According to r²SCAN, tetragonal LaMnSiH (space group P4/nmm, no. 129) has a highest magnetic moment on any atom of 3.64 μB, a Js of 0.00 T, a spin polarization ratio at the Fermi energy (absolute value) of 0.0 % and a magnetic energy difference ΔE = E_other − EFM (lowest-energy other order) of -277 meV per magnetic atom.

According to r²SCAN, BaCoO2 (space group I-42d) has a ΔEf of -1.93 eV/atom.

At the r²SCAN level, hexagonal Mn3Co2Si3 (space group P6_3/mcm, no. 193) shows a density of 6.41 g/cm^3, a decomposition energy ΔEd (compound minus competing phases) of 57 meV per atom, an atomisation energy per atom of 4.52 eV/atom and a DOS at EF of 0.36 per eV per atom.

At the r²SCAN level, hexagonal MnCoSi shows a highest magnetic moment on any atom of 3.28 μB, a Js of 0.00 T, a spin polarization ratio at the Fermi energy (absolute value) of 0.0 % and a magnetic energy difference ΔE = E_other − EFM (lowest-energy other order) of -23 meV per magnetic atom. In the lab, MnCoSi (TiNiSi type, Pnma) shows an ordered moment of 2.6 μB (for Mn).

At the r²SCAN level, tetragonal MnNiAl (space group I4mm, no. 107) shows a net magnetization of 0.00 μB/atom.

According to HSE06, tetragonal Ba8Sb4H2O (space group I4/mmm, no. 139) has a computed bandgap of 1.14 eV.

At the r²SCAN level, tetragonal CsSrP (space group P4/nmm, no. 129) shows a ΔEf of -0.91 eV/atom.

At the r²SCAN level, hexagonal Pr2CBr (space group P6_3/mmc, no. 194) shows a −ΔE for reaction with Mg(s) of 0.07 eV/atom.

At the r²SCAN level, tetragonal CsCo2Se2 (space group I4/mmm, no. 139) shows a density of 5.81 g/cm^3.

According to r²SCAN, CuCo2O4 (space group I41/amd) has a density of 6.35 g/cm^3, a decomposition energy ΔEd (compound minus competing phases) of -22 meV per atom and an atomisation energy per atom of 4.72 eV/atom.

According to r²SCAN, tetragonal Sr2ZnO3 (space group P4_2/mcm, no. 132) has a mean atomic volume of 17.0 Å3/atom.

According to r²SCAN, Co9S8 (space group Fm-3m) has a density of 5.70 g/cm^3, a decomposition energy ΔEd (compound minus competing phases) of 51 meV per atom, an atomisation energy per atom of 4.32 eV/atom and a DOS at EF of 0.30 per eV per atom. When it is measured, the density is 5.321 g/cm³ (pycnometry) and the cohesive energy is 4.23 eV per atom.

At the r²SCAN level, tetragonal Ba2AlF7 (space group P4_2/m, no. 84) (remark: without LO-TO splitting) shows a highest phonon wavenumber at q = 0 (without LO–TO splitting) of 649 cm-1.

At the r²SCAN level, NiFeN (space group P4/mmm) shows a mean atomic volume of 9.7 Å3/atom.

According to HSE06, tetragonal LiCa4Sb3O (space group I4/mcm, no. 140) has a computed direct gap Eg^dir of 1.23 eV.

At the GGA-PBEsol level, hexagonal Th2CBr (space group P6_3/mmc, no. 194) (partner: Mg(0001)) shows a PBEsol work of adhesion Wad of the interface with Mg(0001) of 1.41 J m⁻² and a Wad/W_coh with Mg(0001) (PBEsol) of 1.12.

At the r²SCAN level, Sc2Ni6B (space group Fm-3m) shows a ΔEf of -0.49 eV/atom.

At the r²SCAN level, tetragonal CaCoN (space group P4_2/mmc, no. 131) shows a highest magnetic moment on any atom of 1.40 μB, a Js of 0.00 T and a magnetic energy difference ΔE = E_other − EFM (lowest-energy other order) of -241 meV per magnetic atom.

According to r²SCAN, Co2MnGe (space group Fm-3m) has a mean atomic volume of 11.5 Å3/atom.

According to HSE06, tetragonal BaCaSiO4 (space group I-4, no. 82) has a computed bandgap of 5.89 eV.

At the r²SCAN level, tetragonal SrSi(BO3)2 (space group I-42d, no. 122) shows a density of 3.24 g/cm^3, a decomposition energy ΔEd (compound minus competing phases) of 89 meV per atom and an atomisation energy per atom of 6.48 eV/atom.

According to r²SCAN, trigonal Ca2Mg3FeAs4 (space group P3m1, no. 156) has a net magnetization of 0.00 μB/atom.

According to r²SCAN, perovskite potassium cobalt fluoride (space group Pm-3m, no. 221) has an epitaxial strain on iron (001) at the optimal symmetry-conserving lattice match of 0.1 %, a minimum matching area on Fe(001) within 2% lattice mismatch of 16 Å² and a lattice mismatch strain with Fe(001) at the best simple match of 0.1 %.

At the r²SCAN level, tetragonal BaLaO(BO3) (space group P-42_1m, no. 113) shows a mean atomic volume of 15.7 Å3/atom.